First-principles data

At the SCAN level, SnPbBr4 [P2/m] (strained +1.8% in shear between [010] and [001]) shows a hole mass (harmonic mean over directions) of 0.952 m_e.
According to PBE+D3(BJ), NbWS2Se2 [Pm] (+1.5% strain applied along the [010] axis) has a lattice constant a of 5.653 Å, a lattice constant b of 3.329 Å, a lattice constant c of 12.38 Å, a density of 7.110 g/cm³, a mean distance to the nearest neighbour of 2.473 Å and a shortest distance from S to its first shell of neighbours of 2.417 Å.
According to PET-OMat-S (machine-learned potential), NbNi9Ga2 [P4/mmm] has a lowest optical phonon at the zone centre (negative if imaginary) of 101.1 cm⁻¹.
As measured, CrO2 (P42/mnm) has a saturation moment per atom of 0.667 μB (0 K). At the DFT-PBEsol level, rutile chromium dioxide (remark: not the ground state) shows a net moment of 0.00 μB/atom.
According to GFN1-xTB (tight binding), Mo3ReS8 [Imm2] ((010)-plane biaxial strain: -0.5%) (remark: doubtful: it relaxed to a cell whose proportions differ from the given one's by over 8%) has a density of states within about 0.4 eV of the Fermi level of 0.229 states/eV per atom, an energy relative to the unstrained cell of 0.533 meV/atom and a mean in-plane stress, positive in tension of -0.908 GPa.
At the DFT (LDA) level, Ni4GeSi3 [R3] (+1.2% strain applied along the [1-100] axis) shows a lattice constant c of 7.809 Å, a density of 7.176 g/cm³, a mean distance to the nearest neighbour of 2.347 Å, a shortest distance from Si to its first shell of neighbours of 2.327 Å, a longest distance from Si to its first shell of neighbours of 2.815 Å and a mean transverse strain of -0.445 %.
According to DFT-PBEsol, Hf2Zr2TiN5 [R-3m] ((0001)-plane biaxial strain: +0.5%) has a volume of 11.2 Å³/atom.
At the DFT-PBEsol level, LaYAl2O6 [R32] (remark: doubtful: it includes the strain energy of another functional's geometry) shows an energy of formation of -3.35 eV/atom.